First-principles data

| formula | space group | case | functional | remark | formation energy E_f [eV] |
|---|---|---|---|---|---|
| Cs3PS3 | R3m | neutral S vacancy, 28-atom host supercell, chemical potentials taken from the elemental phases | r2SCAN | - | 2.53 |
| La4InCl5 | P-1 | neutral La vacancy (next to 4 Cl and 2 In), 30-atom cell, from the pure elements | r2SCAN | - | 1.29 |
| PtCo3La2As4 | P-4m2 | neutral antisite Co on the As sublattice (site 2 of 3), 30-atom host supercell, chemical potentials taken from the elemental phases | PET-OMat-S (machine-learned potential) | - | 1.59 |
| Mg3Cd3S2Se4 | P3m1 | neutral Se-on-S antisite (next to 4 Mg), 36-atom cell, from the pure elements | LDA | doubtful: it includes the strain energy of another functional's geometry | 0.38 |